GAM run on InGaSe2 (P-6m2, no. 187), Mg_{Ga} (next to 1 In and 3 Se), 1 in 12 (remark: doubtful: the moment doesn't fit the electron count, so bands are partly filled on this k-mesh) finished: net spin magnetisation per cell = 0.556 Bohr magnetons, maximum local spin moment = 0.073 Bohr magnetons
r²SCAN run on ScGaAl6N8 (Pm, no. 6), neutral V_{Al} (site 5 of 6), 32-atom cell finished: net spin magnetisation per cell = 3 Bohr magnetons, maximum local spin moment = 0.623 Bohr magnetons
r²SCAN run on post-perovskite manganese metagermanate, neutral V_{Ge}, 30-atom cell (remark: not the ground state) finished: net spin magnetisation per cell = 26 Bohr magnetons, maximum local spin moment = 4.549 Bohr magnetons
r2SCAN+rVV10 run on lithium manganese orthosilicate (Pmn21, no. 31), neutral V_{O} (site 3 of 3), 32-atom cell finished: net spin magnetisation per cell = 20 Bohr magnetons, maximum local spin moment = 4.234 Bohr magnetons
rMS-RPBEl run on Al2SnO5 (Cmcm, no. 63), Sb_{Sn}, 1 in 6 finished: net spin magnetisation per cell = 0.999 Bohr magnetons, maximum local spin moment = 0.272 Bohr magnetons
LDA run on ScGeSb3Te7 (P3m1, no. 156), Zn_{Sb} (site 3 of 3), 1 in 9 (remark: doubtful) finished: net spin magnetisation per cell = 0.011 Bohr magnetons, maximum local spin moment = 0.001 Bohr magnetons
r2SCAN+D3(BJ) run on Rb2ZrCl2I4 (C2/m, no. 12), Nb_{Zr}, 1 in 4 finished: net spin magnetisation per cell = 1 Bohr magnetons, maximum local spin moment = 0.693 Bohr magnetons
HSEsol run on ZnCdTe2 (P3m1), In substituting for Cd (site 2 of 3), 11.1% In (remark: doubtful) finished: net spin magnetisation per cell = 0.500 Bohr magnetons, maximum local spin moment = 0.129 Bohr magnetons
LAK run on chalcopyrite magnesium silicon arsenide, Ru_{Mg}, 1 in 10 finished: net spin magnetisation per cell = 2 Bohr magnetons, maximum local spin moment = 1.363 Bohr magnetons
PBEsol+D3 run on AgCuCdSiTe4 (I-4, no. 82), Bi_{Si}, 1 in 5 (remark: doubtful) finished: net spin magnetisation per cell = 0.104 Bohr magnetons, maximum local spin moment = 0.007 Bohr magnetons
r²SCAN run on magnesium orthosilicate (P-3m1, no. 164), Ni_{Si}, 1 in 6 finished: net spin magnetisation per cell = 4 Bohr magnetons, maximum local spin moment = 2.017 Bohr magnetons
vdW-DF2 run on rhombohedral Bi2Te3 (R-3m), Ta substituting for Bi, 1 in 14 (remark: doubtful: the moment doesn't fit the electron count, so bands are partly filled on this k-mesh) finished: net spin magnetisation per cell = 1.816 Bohr magnetons, maximum local spin moment = 0.862 Bohr magnetons
HSE06 run on CoAg2Al2 (I4mm), Cd substituting for Al (12-fold site), 1 in 10 (remark: doubtful) finished: net spin magnetisation per cell = 7.902 Bohr magnetons
N12 run on ZrSn4S6Se4 (P3m1, no. 156), P_{S} (site 4 of 6), 1 in 18 finished: net spin magnetisation per cell = 1 Bohr magnetons, maximum local spin moment = 0.276 Bohr magnetons
DD-RSH-CAM run on calcium pyrotantalate (Fd-3m, no. 227), Sb_{Ca}, 1 in 8 finished: net spin magnetisation per cell = 1 Bohr magnetons, maximum local spin moment = 0.212 Bohr magnetons
MS1 run on Cs2SnHgBr6 (Fm-3m), neutral Sn vacancy, 40-atom cell (remark: doubtful: the moment doesn't fit the electron count, so bands are partly filled on this k-mesh) finished: net spin magnetisation per cell = 1 Bohr magnetons, maximum local spin moment = 0.081 Bohr magnetons
PBEsol+SOC run on H4CoO2Br2 (C2/m, no. 12), S_{Br}, 1 in 6 finished: net spin magnetisation per cell = 5.997 Bohr magnetons, maximum local spin moment = 2.465 Bohr magnetons, maximum on-site orbital magnetic moment (absolute value) = 0.190 Bohr magnetons
LDA run on Ba2ZnBi2 (C2/c, no. 15), Sb_{Zn}, 1 in 6 (remark: doubtful) finished: net spin magnetisation per cell = 0.019 Bohr magnetons, maximum local spin moment = 0.003 Bohr magnetons
optB88-vdW run on CNAS (Ca3Al3Si2NbO14), Ge_{Al}, 1 in 6 (remark: doubtful) finished: net spin magnetisation per cell = 0.000 Bohr magnetons, maximum local spin moment = 0.000 Bohr magnetons
HSE06 run on Na5MoNO4 (Cmcm, no. 63), Ge_{N}, 1 in 4 finished: net spin magnetisation per cell = 1 Bohr magnetons, maximum local spin moment = 0.272 Bohr magnetons
HSE06 run on V3GaO8 (P1, no. 1), P_{O} (site 6 of 8), 1 in 24 finished: net spin magnetisation per cell = 5 Bohr magnetons
HISS run on VPdTe4, Cr_{V} in a sheet, 1 in 6 finished: net spin magnetisation per cell = 9.097 Bohr magnetons, maximum local spin moment = 3.120 Bohr magnetons
r2SCAN+rVV10 run on MnBiNbO5 (P1, no. 1), Pb_{Bi}, 1 in 4 finished: net spin magnetisation per cell = 1 Bohr magnetons, maximum local spin moment = 4.287 Bohr magnetons
r²SCAN run on wolframite-type magnesium tungsten oxide, Co_{W}, 12.5% Co finished: net spin magnetisation per cell = 3 Bohr magnetons, maximum local spin moment = 1.413 Bohr magnetons
r²SCAN run on In5Al2As7 (I-4m2, no. 119), Zn_{In} (site 1 of 3), 1 in 10 (remark: doubtful) finished: net spin magnetisation per cell = 0.336 Bohr magnetons, maximum local spin moment = 0.049 Bohr magnetons
PBEsol run on ScGa4Al3N8 (Cm, no. 8), Si_{Ga} (site 4 of 4), 1 in 8 (remark: doubtful: this method may have relaxed the cell to another structure than the given one) finished: net spin magnetisation per cell = 0.091 Bohr magnetons, maximum local spin moment = 0.015 Bohr magnetons
HSE06 run on Cu2Cr3SbSe8 (R-3m, no. 166), neutral O_{i}, 28-atom cell finished: net spin magnetisation per cell = 17.45 Bohr magnetons, maximum local spin moment = 3.042 Bohr magnetons
LDA run on WCl3Br (C2/m, no. 12), Te_{Br}, 1 in 6 (remark: doubtful) finished: net spin magnetisation per cell = 0.006 Bohr magnetons, maximum local spin moment = 0.001 Bohr magnetons
rVV10 run on 2H-WS2 (P63/mmc), Y substituting for W, 1 in 8 (remark: doubtful: the moment doesn't fit the electron count, so bands are partly filled on this k-mesh) finished: net spin magnetisation per cell = 2.062 Bohr magnetons, maximum local spin moment = 0.308 Bohr magnetons
SOGGA run on Ba2RuAlO6 (Fm-3m), neutral Ba vacancy, 30-atom cell (remark: not the ground state; doubtful: the moment doesn't fit the electron count, so bands are partly filled on this k-mesh) finished: net spin magnetisation per cell = 6.481 Bohr magnetons, maximum local spin moment = 1.573 Bohr magnetons
r²SCAN run on BiAlB2O6 (C2), Cd substituting for Al, 1 in 4 finished: net spin magnetisation per cell = 1 Bohr magnetons, maximum local spin moment = 0.208 Bohr magnetons
r2SCAN+rVV10 run on stannite Cu2ZnGeS4 (I-42m), Co substituting for Ge, 1 in 4 (remark: doubtful: the moment doesn't fit the electron count, so bands are partly filled on this k-mesh) finished: net spin magnetisation per cell = 2.111 Bohr magnetons, maximum local spin moment = 2.115 Bohr magnetons